Computed values

Au2InSb (R-3m), +2.4% uniaxial strain along [1-100] / HSE / density of states N(E) averaged over approximately EF ± 0.2 eV 0.385 states/eV per atom / Fermi velocity averaged over the Fermi surface 12.11 10⁵ m/s / axial stress under uniaxial loading (tensile positive) -0.209 GPa
AuGeP3Si (Cm), on the lattice of AgGeSiP3 / LDA / density of states N(E) averaged over approximately EF ± 0.2 eV 0.145 states/eV per atom
HfAu3S4 (P-43m) / mBEEF / density of states N(E) averaged over approximately EF ± 0.2 eV 0.862 states/eV per atom
CaGaSiZn2 (I4mm) / LDA / density of states N(E) averaged over approximately EF ± 0.2 eV 0.196 states/eV per atom
Al2LaSi2 (P-3m1), +1% biaxial strain in the (0001) plane / HSE / density of states N(E) averaged over approximately EF ± 0.2 eV 0.323 states/eV per atom / strain energy Es 1.797 meV per atom / half-trace of the in-plane stress tensor (compression negative) 1.298 GPa
HfMgPd (P4/nmm) / GGA-PBEsol / density of states N(E) averaged over approximately EF ± 0.2 eV 0.535 states/eV per atom
In2Te (R-3m) / HISS+SOC / density of states N(E) averaged over approximately EF ± 0.2 eV 0.296 states/eV per atom
Al2BaCu (R-3m) / GGA-PBEsol / density of states N(E) averaged over approximately EF ± 0.2 eV 0.784 states/eV per atom / Fermi velocity averaged over the Fermi surface 4.151 10⁵ m/s / G_Hill 29.89 GPa / Young's modulus (Voigt–Reuss–Hill average) 74.18 GPa / single-crystal elastic constant C11 114.2 GPa / single-crystal elastic constant C12 26.53 GPa
NbZn (P21/m) / HSE / density of states N(E) averaged over approximately EF ± 0.2 eV 0.478 states/eV per atom
GaN2Nb (P3m1) / HSE / density of states N(E) averaged over approximately EF ± 0.2 eV 0.324 states/eV per atom / Fermi velocity averaged over the Fermi surface 4.517 10⁵ m/s / single-crystal elastic constant C11 257.5 GPa / single-crystal elastic constant C12 192.5 GPa / single-crystal elastic constant C13 130.9 GPa / single-crystal elastic constant C33 403.7 GPa
GeSc2Si (Amm2) / r²SCAN / density of states N(E) averaged over approximately EF ± 0.2 eV 0.467 states/eV per atom / Fermi velocity averaged over the Fermi surface 4.739 10⁵ m/s
Cu2LaNi (R3m) / PBEsol+SOC / density of states N(E) averaged over approximately EF ± 0.2 eV 0.575 states/eV per atom / Fermi velocity averaged over the Fermi surface 3.435 10⁵ m/s